Computed values

Formula; Theory; Adatom–Ru bond length (shortest) at the lowest-barrier diffusion transition state [Å]; Elevation above the unadsorbed surface's outermost atom at the activated state of the easiest hop [Å]; Bader charge at the transition state of the lowest-barrier hop [e]; abs(ms) of the adatom from Hirshfeld partitioning, saddle point of the lowest-barrier hop [Bohr magnetons]
Co adatom on Ru(0001); r2SCAN+rVV10; 2.39; 1.91; 0.24; 2.22